| compound | space group | system | method | result |
|---|---|---|---|---|
| Pr3Ru2Ge2 | Pbcm | - | DFT (r2SCAN) | average QTAIM atomic volume of Pr 21.8 Å3; average QTAIM atomic volume of Ru 22.8 Å3; average QTAIM atomic volume of Ge 23.7 Å3 |
| Ag₂CuLa₂ | Amm2 | - | DFT (r2SCAN) | reflectance at a wavelength of 450 nm 41 %; reflectance at a wavelength of 550 nm 56 %; reflectance at a wavelength of 633 nm 66 %; reflectance at a wavelength of 650 nm 68 % |
| RuNi₃Y₂Si₄ | P-4m2 | - | DFT (r2SCAN) | per-atom electron population of the occupied Y(4d) states 2.2; EF-referenced center of mass of the occupied Y 4d partial DOS -2.99 eV; per-atom electron population of the occupied Ni(3d) states 8.9; EF-referenced center of mass of the occupied Ni 3d partial DOS -2.52 eV; per-atom electron population of the occupied Ru(4d) states 7.5; EF-referenced center of mass of the occupied Ru 4d partial DOS -2.79 eV |
| Cs2MgSe2 | Ibam | - | r2SCAN+rVV10 | formation enthalpy -1.50 eV/atom |
| CoZr₂Ge | P2₁/m | - | DFT (r2SCAN) | stiffness matrix element C46 -4.0 GPa |
| KPb2TiBr8 | P-1 | - | r2SCAN+U+rVV10 shifted to the HSE06 gap | real part of the refractive index at 589 nm with the electric field 32° off the a axis 2.14; principal refractive index at 589 nm (axis inclined 19° to c) 2.19; RI at 589 nm (vibration direction 42° from b) 2.23 |
| Ca12Rh5 | I4/m | - | DFT (r2SCAN) | ρλ product along the least favorable axis 44.9 ×10⁻¹⁶ Ω m² |
| Np₃NaRb₄O₁₂ | Im-3m | - | DFT (r2SCAN) | formation enthalpy -2.71 eV/atom |
| NiCu₃O₆ | Cmmm | - | r2SCAN+U | principal component of the electric field gradient at the nickel site 9.39 ×10²¹ V/m²; ηQ(Ni) 0.25; modulus of the nickel nuclear quadrupole coupling e²Qq/h 36.8 MHz; highest-frequency Ni NQR line 18.6 MHz |
| AgMg₂Sc | F-43m | - | DFT (r2SCAN) | wavelength of the dip in R(λ) 480 nm; reflectivity at the dip 42 % |
| Al₄Co₂HfSc | Amm2 | - | DFT (r2SCAN) | plasma energy ħω_p 3.64 eV; root-mean-square Fermi velocity 3.59 ×10⁵ m/s; product of electrical resistivity ρ and carrier mean free path λ 14.3 ×10⁻¹⁶ Ω m²; lowest plasma frequency ωp 2.91 eV; plasma frequency along the direction where it is highest 4.26 eV; resistivity scaling figure of merit ρλ for the best axis 11.1 ×10⁻¹⁶ Ω m² |
| AuSb₂Xe₂F₁₂ | P-1 | - | r2SCAN+rVV10 | mean Bader charge on gold atoms 0.93 e; mean Bader charge on antimony atoms 3.38 e; mean Bader charge on xenon atoms 0.37 e; mean Bader charge on fluorine atoms -0.70 e |
| GaNaGe₂O₆ clinopyroxene | - | - | DFT (r2SCAN) | mean Bader charge on sodium atoms 0.89 e; mean Bader charge on gallium atoms 2.05 e; mean Bader charge on germanium atoms 2.50 e; mean Bader charge on oxygen atoms -1.32 e |
| Nb2GaB | P63/mmc | - | DFT (r2SCAN) | volume 15.1 Å^3/atom |
| ordered Hf₀.₅Zr₀.₅AuGe₂ | P4mm | - | DFT (r2SCAN) | interband ε2 at 3 eV 17; interband ε2 at 5 eV 9.6 |
| GdSbAt₆ | C2 | 121Sb Mössbauer parameters | r2SCAN+rVV10 | Sb Mössbauer isomer shift with respect to InSb -7.68 mm/s; Sb quadrupole interaction eQV_zz 0.68 mm/s; principal component of the electric field gradient at the antimony site -1.54 ×10²¹ V/m²; ηQ(Sb) 0.37 |